Computed values

HSE06 run on NaScGe2O6 (C2/c), (001) surface, 10.7 Å film finished: mean distance to the nearest neighbour = 1.794 Å, distance between the film's outermost nuclei = 10.40 Å, shortest distance between two atoms = 1.667 Å
r²SCAN run on Ta4W5 (P-3m1), (10-10) surface, 3.9 Å film finished: mean distance to the nearest neighbour = 2.527 Å, distance between the film's outermost nuclei = 2.456 Å, shortest distance between two atoms = 2.329 Å
PBEsol run on thallium indium iodide Tl4InI5, slab cut parallel to the (010) plane, about 10 Å thick, with Ag for the outermost In finished: mean distance to the nearest neighbour = 3.284 Å, height between the outermost atoms = 6.788 Å, distance from a replaced site to the nearest atom of the rest of the film = 2.898 Å
PBEsol run on intermetallic Co2Pd2Ni5 (C2/m), (100) face, 20.5 Å film finished: mean distance to the nearest neighbour = 2.434 Å, distance between the film's outermost nuclei = 19.69 Å, shortest distance between two atoms = 2.335 Å
PBEsol run on AgSnMnTe3 (P21/m), (001) surface, 9.3 Å film finished: mean distance to the nearest neighbour = 2.797 Å, distance between the film's outermost nuclei = 7.586 Å, shortest distance between two atoms = 2.703 Å
r²SCAN run on intermetallic La2AuCu (Pmn2_1), (100) face, 9.3 Å film finished: mean distance to the nearest neighbour = 2.898 Å, distance between the film's outermost nuclei = 7.162 Å, shortest distance between two atoms = 2.734 Å
r²SCAN run on Hf4ZnAlN2 (P-6m2), (11-20) surface, 8.0 Å film finished: mean distance to the nearest neighbour = 2.270 Å, distance between the film's outermost nuclei = 6.406 Å, shortest distance between two atoms = 2.074 Å
PBEsol run on RhAsTe (P2_13), (001) face, 9.2 Å film finished: mean distance to the nearest neighbour = 2.458 Å, distance between the film's outermost nuclei = 7.705 Å, shortest distance between two atoms = 2.378 Å
r²SCAN run on RbCO2 (Pbam), (010) surface, 16.9 Å film finished: mean distance to the nearest neighbour = 1.664 Å, distance between the film's outermost nuclei = 15.26 Å, shortest distance between two atoms = 1.222 Å
r²SCAN run on intermetallic Ta2Ni3Zn (P6_3/mmc), (10-10) face, 4.2 Å film finished: mean distance to the nearest neighbour = 2.410 Å, distance between the film's outermost nuclei = 2.898 Å, shortest distance between two atoms = 2.310 Å
r²SCAN run on barium palladium tin antimonide BaPd2SnSb (P4/nmm), (100) face, 9.3 Å film finished: mean distance to the nearest neighbour = 2.788 Å, distance between the film's outermost nuclei = 7.434 Å, shortest distance between two atoms = 2.627 Å
r²SCAN run on iron cobalt silicide Fe4CoSi (P4/mmm), (110) face, 7.9 Å film finished: mean distance to the nearest neighbour = 2.414 Å, distance between the film's outermost nuclei = 6.680 Å, shortest distance between two atoms = 2.369 Å